r²SCAN+rVV10 predicts that Fe1 K1 Se3 U1 (Cmcm, no. 63) has a saturation magnetic polarisation Js of 0.074 T and a P(EF) of -100 %.
r²SCAN predicts that Cu4 Ir1 Zn5 (P4/mmm, no. 123) has a B0 of 149 GPa.
r²SCAN gives Ag2 Ni1 Y8 (Cm, no. 8) a calculated band-gap energy of 0.00 eV.
r²SCAN gives CaZr2F10 (C2/c) an average Bader volume of Ca of 12.2 Å3, an average Bader volume of Zr of 9.7 Å3 and an average Bader volume of F of 15.5 Å3.
r²SCAN gives Mg2 S8 Sc3 V1 (R-3m, no. 166) a ΔE to next VB (same spin) of 0.03 eV.
r²SCAN predicts that NbV4Fe5 (P4/mmm) has an electric field gradient Vzz at Nb of -0.32 ×10²¹ V/m², a Nb quadrupolar asymmetry parameter ηQ of 0.00, a Nb NQCC (absolute value) of 2.47 MHz and a highest pure quadrupole resonance frequency of niobium of 0.412 MHz.
r²SCAN gives Al1 F8 Hg2 Na1 (C2/m, no. 12) a cell volume per atom of 14.0 Å^3/atom.
r²SCAN+rVV10 gives Ba2 Ca1 P2 (P21/c, no. 14) a mean atoms-in-molecules (AIM) charge on Ba of 1.31 e, a mean atoms-in-molecules (AIM) charge on Ca of 1.36 e and a mean atoms-in-molecules (AIM) charge on P of -1.99 e.
r²SCAN gives Ag5 Ga1 (C2/m, no. 12) a rigidity modulus of 20.7 GPa, a tensile modulus of 58.0 GPa, a lateral contraction ratio ν of 0.40, a theoretical density of 9.88 g/cm3, a bulk modulus of elasticity of 99.9 GPa and a universal anisotropy of 4.1.
r²SCAN+rVV10 gives As1 Br6 K2 Li1 (R-3, no. 148) a formation energy of -1.31 eV/atom.
r²SCAN gives Fe1 Mn1 Zr2 (Fm-3m, no. 225) a reflectivity at 450 nm of 47 %, a reflectivity at 550 nm of 45 %, a reflectivity at 633 nm of 45 % and a reflectivity at 650 nm of 46 %.
r²SCAN predicts that Pt1 Y4 Zn1 (F-43m, no. 216) has an ε2 at 0.5 eV excluding the intraband (Drude) term of 62, an ε2 at 0.75 eV excluding the intraband (Drude) term of 38, an ε2 at 1 eV excluding the intraband (Drude) term of 29, an ε2 at 1.25 eV excluding the intraband (Drude) term of 26, an ε2 at 1.5 eV excluding the intraband (Drude) term of 22 and an ε2 at 2 eV excluding the intraband (Drude) term of 21.
r²SCAN predicts that Ba2 Cu12 Zn5 (R-3m, no. 166) has a cell volume per atom of 15.5 Å^3/atom.
r²SCAN gives In1 Mg2 Rh4 Ti1 (P4/mmm, no. 123) an electric field gradient Vzz at Ti of -0.04 ×10²¹ V/m², a Ti quadrupolar asymmetry parameter ηQ of 0.00, a Ti NQCC (absolute value) of 0.265 MHz, a highest pure quadrupole resonance frequency of titanium of 0.057 MHz, an electric field gradient Vzz at Rh of -3.25 ×10²¹ V/m² and a Rh quadrupolar asymmetry parameter ηQ of 0.69.
r²SCAN predicts that LaNiGa (Pnma) has an interband ε2 averaged over 800–2500 nm of 35.
r²SCAN+rVV10 shifted to the HSE06 gap gives ZrW2O8 (P-3m1) a long-wavelength refractive index of 1.98, a high-frequency relative permittivity of 3.90, a refractive index at 589 nm of 2.02, an optical anisotropy Δn in the long-wavelength limit of 0.030, a refractive-index anisotropy at 589 nm of 0.032 and an Abbe no. of 31.